Task: estimate the r2SCAN result for Lu_Y in Al3AuY3Ge2 (space group P31m) (1 in 9).
Answer: energy of substitution 0.22 eV

Q: What does r2SCAN give for a neutral Al interstitial in RhCo2Al4 (space group R-3m) (28-atom cell, from the pure elements)?
A: The formation energy E_f is -1.01 eV.

Task: estimate the r2SCAN result for neutral P_i in Ga3In2P4As (space group Imm2) (30-atom cell).
Answer: largest host-atom relaxation distance 1.121 Å

Task: estimate the HISS result for Cd5Zn3Se8 (space group Cm).
Answer: calculated largest Eg near the Fermi energy 2.075 eV and calculated E_LUMO − E_HOMO 2.075 eV

Task: estimate the PBEsol result for a (10-10)-oriented surface of AgAu5 (space group P-62m) (8.6 Å film).
Answer: density of states N(E) averaged over approximately EF ± 0.2 eV 0.286 states/eV per atom

Q: What does HSE06+D3(BJ) give for Ge_Ga (site 4 of 7) in AlGa7Se5S3 (space group P3m1) (1 in 21)?
A: The calculated largest Eg near the Fermi energy is 0.622 eV, the calculated E_LUMO − E_HOMO is 0.231 eV and the largest local spin magnetic moment μ_spin is 0.173 μ_B.

Task: estimate the r2SCAN result for V5Sb4 (space group I4/m).
Answer: density of states N(E) averaged over approximately EF ± 0.2 eV 0.666 states/eV per atom

Task: estimate the r2SCAN result for double perovskite PtLa2MgO6 (remark: doubtful).
Answer: effective mass of electrons 1.74 mₑ